Computed values

crystal	symmetry	system	method	bulk value of the shortest Hf bond length [Å]	Löwdin atomic charge on Hf (bulk) [e]
Ta	Im-3m	Hf on Ta's site at the 1/2⟨111⟩ screw dislocation, Burgers vector 1/2⟨111⟩, line along ⟨111⟩, one defect per 8.5 Å of line	PBEsol	2.88	-0.06